Calculated properties

| Compound | Symmetry | Case | Method | Remark | Defect formation energy [eV] |
|---|---|---|---|---|---|
| ordered LaAu₂In₀.₅Ga₁.₅ | #115 | Laᵢ⁰ defect, 30-atom simulation cell, with respect to the elemental phases | PET-MAD-S 1.6 (machine-learned potential) | - | 2.6 |
| TiNbZn₄ | #216 | Va_Nb⁰ defect, 24-atom simulation cell, with respect to the elemental phases | HSE | doubtful: it includes the strain energy of another functional's geometry | 1.5 |
| SrLaAgS₂Te | #63 | Teᵢ⁰ defect, 36-atom simulation cell, with respect to the elemental phases | r2SCAN+rVV10 | - | 1.1 |
| ordered AlP₀.₇₅As₀.₂₅ | #38 | Pᵢ⁰ defect, 32-atom simulation cell, with respect to the elemental phases | r2SCAN+D4 | doubtful: it includes the strain energy of another functional's geometry | 3.6 |
| V₅Ga₂C₃ | #166 | Va_V⁰ defect (site 3 of 3), 40-atom simulation cell, with respect to the elemental phases | BEEF-vdW | doubtful: it includes the strain energy of another functional's geometry | 2.8 |
| TiW₂Al₅ | #123 | Va_Ti⁰ defect, 32-atom simulation cell, with respect to the elemental phases | HSE | doubtful: it includes the strain energy of another functional's geometry | 1.3 |
| TiPt2S2Se4 | P-3m1 | neutral Se-on-S antisite, 36-atom cell, from the pure elements | r2SCAN+D3(BJ) | - | 0.3 |
| ordered Sn₀.₅Ge₂Si₀.₅N₄ | #216 | Si_Ge⁰ defect, 28-atom simulation cell, with respect to the elemental phases | r²SCAN | - | -2.3 |
| Ti₃Co₂Ga₃ | #157 | Va_Co⁰ defect, 24-atom simulation cell, with respect to the elemental phases | MACE-MPA-0 (machine-learned potential) | - | 1.2 |
| Ag₃In | #12 | Nᵢ⁰ defect, supercell of 32 atoms, under indium-rich conditions | PET-OMat-S (machine-learned potential) | - | 2.4 |
| RuRh₂Co | #123 | Va_Rh⁰ defect, 32-atom simulation cell, with respect to the elemental phases | GGA-PBEsol | - | 2.6 |
| La10Ge3As3 | P31m | neutral La vacancy (next to 3 As, 3 Ge and 8 La), 48-atom cell, from the pure elements | GGA-PBEsol | - | 1.4 |
| ordered In₀.₈₇₅Ga₀.₁₂₅Se | #156 | Gaᵢ⁰ defect, 48-atom simulation cell, with respect to the elemental phases | r2SCAN+D3(BJ) | - | 1.7 |
| TiAu₂Sn | #123 | Sn_Au⁰ defect, 32-atom simulation cell, with respect to the elemental phases | r²SCAN | - | 0.2 |
| TiWB₂ | #38 | Ti_W⁰ defect, 28-atom simulation cell, with respect to the elemental phases | SevenNet-0 (machine-learned potential) | - | -0.8 |
| Mg₂Y₃ | #123 | Yᵢ⁰ defect, supercell of 40 atoms, under yttrium-rich conditions | HSE | doubtful: it includes the strain energy of another functional's geometry | 2.6 |
| TaIr₂Cu | #139 | Ta_Cu⁰ defect, 32-atom simulation cell, with respect to the elemental phases | MACE-MPA-0 (machine-learned potential) | - | -0.8 |
| In₂Al₄PSb₅ | #1 | Va_Sb⁰ defect (site 1 of 5), 24-atom simulation cell, with respect to the elemental phases | r²SCAN | - | 3.4 |
| Mg2ScAu4Al | R-3m | neutral Au-on-Al antisite, 32-atom cell, from the pure elements | r²SCAN | - | 0.4 |
| ordered Ge₀.₁₈₇₅Si₀.₈₁₂₅ | #5 | Va_Si⁰ defect (site 4 of 7), supercell of 48 atoms, under germanium-rich conditions | DFT-LDA | doubtful: it includes the strain energy of another functional's geometry | 3.7 |
| Mg₂Rh₂Zn | #127 | Va_Zn⁰ defect, 40-atom simulation cell, with respect to the elemental phases | r²SCAN | - | 3.0 |
| Sc4AsTe4 | C2/m | neutral Te vacancy (5-fold site), 27-atom cell, from the pure elements | GGA-PBEsol | - | 3.4 |
| NbIn | #139 | Nᵢ⁰ defect, supercell of 24 atoms, under niobium-rich conditions | r²SCAN | - | -0.8 |
| Sc₃Fe₇Ga₂ | #12 | Va_Sc⁰ defect (20-fold site), 36-atom simulation cell, with respect to the elemental phases | MACE-MPA-0 (machine-learned potential) | - | 2.8 |
| ScBi2S4Br | C2/m | neutral S-on-Bi antisite, 48-atom cell, from the pure elements | r²SCAN | - | 3.0 |
| terlinguaite (Hg₂OCl) | - | Va_Hg⁰ defect (5-fold site), 32-atom simulation cell, with respect to the elemental phases | AM05 | doubtful: it includes the strain energy of another functional's geometry | 2.2 |
| Sr2Pd4GeAs3 | P-4m2 | neutral Pd vacancy (site 1 of 3), 30-atom cell, from the pure elements | MACE-MPA-0 (machine-learned potential) | - | 1.1 |
| Ir3RhAl6 | P3m1 | neutral Al vacancy (site 3 of 6), 30-atom cell, from the pure elements | GGA-PBEsol | - | 3.4 |
| NbSeBr₃ | #13 | Va_Br⁰ defect (site 3 of 3), 40-atom simulation cell, with respect to the elemental phases | HSE06+D3(BJ) | doubtful: it includes the strain energy of another functional's geometry | 2.4 |
| Fe₁₄CoSi | #65 | Si_Fe⁰ defect (site 3 of 6), 32-atom simulation cell, with respect to the elemental phases | vdW-DF2 | doubtful: it includes the strain energy of another functional's geometry | -0.4 |
| MgBe₂P₂ | #164 | Va_Be⁰ defect, 45-atom simulation cell, with respect to the elemental phases | rMS-RPBEl | - | 2.1 |
| Pb₇Se₆Te | #166 | Va_Pb⁰ defect (site 3 of 4), 42-atom simulation cell, with respect to the elemental phases | HSE | doubtful: it includes the strain energy of another functional's geometry | 2.6 |